Within GW (G0W0@LDA), ordered SnS1.5Se0.5 (No. 156) is found to have a computed smallest direct gap of 1.446 eV.
GeSi2O6 (No. 21) (ε_[001] = -0.5%, uniaxial) was studied in r²SCAN, where its energy relative to the unstrained cell equals 0.090 meV/atom and its uniaxial stress, positive in tension equals -0.400 GPa.
rutile WO2 (P42/mnm) was studied in PET-MAD-S 1.6 (machine-learned potential), where its lowest optical phonon at the zone centre (negative if imaginary) equals 145.4 cm⁻¹.
Within PBE0, ordered Sn0.875Si0.125 (No. 156) (biaxial ε∥ = +0.75%, (0001) plane) (remark: doubtful) is found to have a computed band gap of 0.22 eV.